DFT results

Calculations on glassy SiBC (atomic ratio Si:B:C = 15:16:69, density 2.917 g/cm³) with r2SCAN+rVV10 (remark: a learned potential made the glass) yield a harmonic vibrational heat capacity per unit mass at 100 K of 0.123 J/(g K), a harmonic vibrational heat capacity per unit mass at 150 K of 0.277 J/(g K), a harmonic vibrational heat capacity per unit mass at 200 K of 0.448 J/(g K), a harmonic vibrational heat capacity per unit mass at 250 K of 0.615 J/(g K), a harmonic vibrational heat capacity per unit mass at 300 K of 0.769 J/(g K) and a harmonic vibrational heat capacity per unit mass at 400 K of 1.02 J/(g K). Calculations on glassy hafnium barium titanium oxide (Ba/(Hf+Ba+Ti) = 0.18, Ti/(Hf+Ba+Ti) = 0.12) with r2SCAN+rVV10 (remark: a learned potential made the glass) yield a harmonic vibrational heat capacity per unit mass at 100 K of 0.132 J/(g K), a harmonic vibrational heat capacity per unit mass at 150 K of 0.190 J/(g K), a harmonic vibrational heat capacity per unit mass at 200 K of 0.235 J/(g K), a harmonic vibrational heat capacity per unit mass at 250 K of 0.269 J/(g K), a harmonic vibrational heat capacity per unit mass at 300 K of 0.293 J/(g K) and a harmonic vibrational heat capacity per unit mass at 400 K of 0.325 J/(g K). Calculations on melt-quenched amorphous Co-B-Fe-Cr (19 at.% B, 13 at.% Fe and 5 at.% Cr, balance Co) with r2SCAN meta-GGA (remark: a learned potential made the glass) yield a mass per unit volume of 8.06 g/cm3. Calculations on glassy hafnium niobium titanium lanthanum oxide (Nb/(Hf+Nb+Ti+La) = 0.27, Ti/(Hf+Nb+Ti+La) = 0.23, La/(Hf+Nb+Ti+La) = 0.2) with r2SCAN+rVV10 (remark: a learned potential made the glass; this method failed its lab check; its conductivities tend to be low) yield an Allen-Feldman thermal conductivity at 100 K of 0.385 W/(m K), an Allen-Feldman thermal conductivity at 150 K of 0.531 W/(m K), an Allen-Feldman thermal conductivity at 200 K of 0.641 W/(m K), an Allen-Feldman thermal conductivity at 250 K of 0.721 W/(m K), an Allen-Feldman thermal conductivity at 400 K of 0.854 W/(m K) and an Allen-Feldman thermal conductivity at 500 K of 0.897 W/(m K). With r2SCAN+rVV10, we obtain for glassy SiO2–B2O3–Na2O–CaO–MgO (65 mol% SiO2, 5 mol% B2O3, 17.6 mol% Na2O, 7.5 mol% CaO, 4.9 mol% MgO) (remark: a learned potential made the glass) a harmonic vibrational heat capacity per unit mass at 100 K of 0.339 J/(g K), a harmonic vibrational heat capacity per unit mass at 150 K of 0.500 J/(g K), a harmonic vibrational heat capacity per unit mass at 200 K of 0.625 J/(g K), a harmonic vibrational heat capacity per unit mass at 250 K of 0.726 J/(g K), a harmonic vibrational heat capacity per unit mass at 300 K of 0.808 J/(g K) and a harmonic vibrational heat capacity per unit mass at 400 K of 0.931 J/(g K). With r2SCAN+rVV10, we obtain for glassy zirconium aluminum oxide (Zr0.84Al0.16O1.92) (remark: a learned potential made the glass) a density (d) of 5.159 g/cm3, an elastic modulus (E) of 139.670 GPa, a ⟨CN_cation⟩ of 6.217, a mean nearest-neighbour bond distance of 2.097 Å and a formation energy relative to the pure elements of -3.585 eV/atom. Calculations on amorphous In61Al39 oxide with r2SCAN+rVV10 (remark: a learned potential made the glass; this method failed its lab check; its conductivities tend to be low) yield a diffuson thermal conductivity (Allen-Feldman) at 300 K of 0.794 W/(m K) and a thermal diffusivity α at 300 K of 0.324 mm²/s. Calculations on glassy Se-Ge-In (23 at.% Ge and 6 at.% In, balance Se) with r2SCAN+rVV10 (remark: a learned potential made the glass) yield an average Born effective charge of Ge of 2.40 e, an average Born effective charge of In of 2.81 e and an average Born effective charge of Se of -1.02 e. With r2SCAN+rVV10, we obtain for glassy SiCN (atomic ratio Si:C:N = 8:83:9, density 2.609 g/cm³) (remark: a learned potential made the glass; this method failed its lab check; its conductivities tend to be low) a diffuson thermal conductivity (Allen-Feldman) at 300 K of 1.64 W/(m K) and a thermal diffusivity α at 300 K of 0.853 mm²/s. Calculations on glassy tantalum aluminum gallium oxide (Al/(Ta+Al+Ga) = 0.26, Ga/(Ta+Al+Ga) = 0.05) with r2SCAN+rVV10 (remark: a learned potential made the glass) yield a density (d) of 6.595 g/cm3, an elastic modulus (E) of 98.465 GPa, a ⟨CN_cation⟩ of 5.224, a mean nearest-neighbour bond distance of 1.919 Å and a formation energy relative to the pure elements of -3.013 eV/atom. Calculations on amorphous Al52Lu21Hf18Si9 oxide with r2SCAN+rVV10 (remark: a learned potential made the glass) yield an average Born effective charge of Al of 2.82 e, an average Born effective charge of Hf of 4.55 e, an average Born effective charge of Lu of 3.57 e, an average Born effective charge of O of -2.03 e and an average Born effective charge of Si of 3.31 e. Calculations on amorphous Sb31Ge7S50Se12 with r2SCAN+rVV10 (remark: a learned potential made the glass) yield an average Born effective charge of Ge of 2.73 e, an average Born effective charge of S of -1.89 e, an average Born effective charge of Sb of 3.02 e and an average Born effective charge of Se of -1.65 e. Calculations on amorphous Si11Se89 with r2SCAN+rVV10 (remark: a learned potential made the glass; this method failed its lab check; its conductivities tend to be low) yield an Allen-Feldman thermal conductivity at 100 K of 0.117 W/(m K), an Allen-Feldman thermal conductivity at 150 K of 0.123 W/(m K), an Allen-Feldman thermal conductivity at 200 K of 0.125 W/(m K), an Allen-Feldman thermal conductivity at 250 K of 0.126 W/(m K), an Allen-Feldman thermal conductivity at 400 K of 0.128 W/(m K) and an Allen-Feldman thermal conductivity at 500 K of 0.128 W/(m K). With r2SCAN+rVV10, we obtain for amorphous In39Zn32Sn29 oxide (remark: a learned potential made the glass) a density (d) of 6.460 g/cm3, an elastic modulus (E) of 107.514 GPa, a ⟨CN_cation⟩ of 5.310, a mean nearest-neighbour bond distance of 2.087 Å and a formation energy relative to the pure elements of -1.713 eV/atom. With r2SCAN+rVV10, we obtain for glassy tin zinc aluminum oxide (Zn/(Sn+Zn+Al) = 0.29, Al/(Sn+Zn+Al) = 0.17) (remark: a learned potential made the glass) a density (d) of 5.940 g/cm3, an elastic modulus (E) of 126.250 GPa, a ⟨CN_cation⟩ of 5.313, a mean nearest-neighbour bond distance of 2.018 Å and a formation energy relative to the pure elements of -1.942 eV/atom. With r2SCAN meta-GGA, we obtain for melt-quenched amorphous Fe-P-Co-B (19 at.% P, 18 at.% Co and 8 at.% B, balance Fe) (remark: a learned potential made the glass) a harmonic vibrational heat capacity per unit mass at 100 K of 0.241 J/(g K), a harmonic vibrational heat capacity per unit mass at 150 K of 0.339 J/(g K), a harmonic vibrational heat capacity per unit mass at 200 K of 0.397 J/(g K), a harmonic vibrational heat capacity per unit mass at 250 K of 0.432 J/(g K), a harmonic vibrational heat capacity per unit mass at 300 K of 0.454 J/(g K) and a harmonic vibrational heat capacity per unit mass at 400 K of 0.479 J/(g K). With HSE06 hybrid DFT, we obtain for an Ag atom occupying an In site in glassy InGaZnO (atomic ratio In:Ga:Zn:O = 14.3:14.3:14.3:57.1) (site-averaged) (remark: this method missed its lab check; a learned potential made the glass; often inside a band) an unrelaxed charge transition level from E_VBM, 0 → -1 in the 0 geometry of 2.91 eV, an E_c − E_vert(0→-1) of -0.22 eV, an unrelaxed charge transition level from E_VBM, -1 → -2 in the -1 geometry of 3.38 eV and an E_c − E_vert(-1→-2) of -0.69 eV. Calculations on glassy Se-S-Ge (33 at.% S and 28 at.% Ge, balance Se) with r2SCAN+rVV10 (remark: a learned potential made the glass) yield a density (d) of 3.434 g/cm3, an elastic modulus (E) of 12.853 GPa, a mean coordination of 2.560, a mean nearest-neighbour bond distance of 2.302 Å and a formation energy relative to the pure elements of -0.199 eV/atom. Calculations on glassy silicon lanthanum titanium aluminum oxide (La/(Si+La+Ti+Al) = 0.21, Ti/(Si+La+Ti+Al) = 0.19, Al/(Si+La+Ti+Al) = 0.1) with r2SCAN+rVV10 (remark: a learned potential made the glass) yield a mass per unit volume of 3.63 g/cm3. With HSE06 hybrid DFT, we obtain for a F atom occupying an O site in glassy SrTiO (atomic ratio Sr:Ti:O = 20:20:60) (site-averaged) (remark: this method failed its lab check; a learned potential made the glass) an ε(+/0) − E_v of 3.96 eV and an E_c − ε(+/0) of 0.85 eV. Calculations on glassy HfSiYON (14.3 at.% Hf, 12.1 at.% Si, 11.3 at.% Y, 47.3 at.% O and 14.9 at.% N) with r2SCAN+rVV10 (remark: a learned potential made the glass) yield a density (d) of 6.238 g/cm3, an elastic modulus (E) of 129.652 GPa, a ⟨CN_cation⟩ of 5.500, a mean nearest-neighbour bond distance of 2.089 Å and a formation energy relative to the pure elements of -3.032 eV/atom. With r2SCAN+rVV10, we obtain for glassy ITZO (In:Sn:Zn = 56:24:20) (remark: a learned potential made the glass) an average Born effective charge of In of 3.29 e, an average Born effective charge of O of -2.13 e, an average Born effective charge of Sn of 4.00 e and an average Born effective charge of Zn of 2.16 e. With a learned potential, we obtain for glassy magnesium silicon oxide (Si/(Mg+Si) = 0.47) a mass per unit volume of 2.655 g/cm3, an atomic number density ρ_0 of 79.623 atoms/nm³ and a ⟨CN_cation⟩ of 4.427. With r2SCAN meta-GGA, we obtain for a Si atom occupying an Al site in glassy AlN (atomic ratio Al:N = 50:50) (site-averaged) (remark: the same calculation in HSE06 failed its lab check in oxides; a learned potential made the glass) an ε(+/0) − E_v of 2.28 eV, an ε(0/-) − E_v of 1.98 eV and an ε(+/-) − E_v of 2.13 eV. Calculations on glassy Te-As-Ge (25 at.% As and 24 at.% Ge, balance Te) with r2SCAN with HSE06's shift (remark: a learned potential made the glass) yield a refractive index (1550 nm) of 4.257. Calculations on glassy hafnium scandium oxide (Sc/(Hf+Sc) = 0.26) with r2SCAN+rVV10 (remark: a learned potential made the glass) yield an average Born effective charge of Hf of 4.96 e, an average Born effective charge of O of -2.50 e and an average Born effective charge of Sc of 3.85 e. Calculations on a H atom occupying an O site in glassy HfO (atomic ratio Hf:O = 33.3:66.7) with HSE06 hybrid DFT (remark: this method missed its lab check; a learned potential made the glass; only 3 of 6 sites gave a value) yield a standard deviation of the vertical 0 → -1 trap level above the valence band edge, taken over sites of 0.20 eV and a standard deviation of the vertical -1 → 0 trap level above the valence band edge, taken over sites of 0.45 eV. Calculations on glassy SiZrON (26.1 at.% Si, 8.7 at.% Zr, 56 at.% O and 9.1 at.% N) with r2SCAN+rVV10 (remark: a learned potential made the glass) yield a harmonic vibrational heat capacity per unit mass at 100 K of 0.219 J/(g K), a harmonic vibrational heat capacity per unit mass at 150 K of 0.346 J/(g K), a harmonic vibrational heat capacity per unit mass at 200 K of 0.452 J/(g K), a harmonic vibrational heat capacity per unit mass at 250 K of 0.539 J/(g K), a harmonic vibrational heat capacity per unit mass at 300 K of 0.611 J/(g K) and a harmonic vibrational heat capacity per unit mass at 400 K of 0.717 J/(g K). With r2SCAN+rVV10, we obtain for glassy silicon aluminum calcium oxide (Al/(Si+Al+Ca) = 0.33, Ca/(Si+Al+Ca) = 0.13) (remark: a learned potential made the glass; the cells have voids) an average Born effective charge of Al of 2.65 e, an average Born effective charge of Ca of 2.33 e, an average Born effective charge of O of -1.68 e and an average Born effective charge of Si of 3.12 e. With r2SCAN meta-GGA, we obtain for melt-quenched amorphous W-Ni (27 at.% Ni, balance W) (remark: a learned potential made the glass; some cells are partly ordered; this method failed its lab check) a thermal conductivity k at 300 K of 5.97 W/(m K), a κ_e at 300 K of 5.39 W/(m K) and a phonon thermal conductivity at 300 K of 0.57 W/(m K). With r2SCAN+rVV10, we obtain for glassy AlSiON (26.1 at.% Al, 14.1 at.% Si, 44.9 at.% O and 15 at.% N) (remark: a learned potential made the glass) a Cahill-Pohl minimum thermal conductivity at 300 K of 1.4 W/(m K), a high-T Cahill-Watson-Pohl minimum thermal conductivity of 1.9 W/(m K), a longitudinal sound velocity of 8.15 km/s and a shear wave speed of 4.54 km/s. Calculations on glassy ITO (Sn:In = 51:49) with r2SCAN+rVV10 (remark: a learned potential made the glass; this method failed its lab check; its conductivities tend to be low) yield a diffuson thermal conductivity (Allen-Feldman) at 300 K of 0.795 W/(m K) and a thermal diffusivity α at 300 K of 0.324 mm²/s.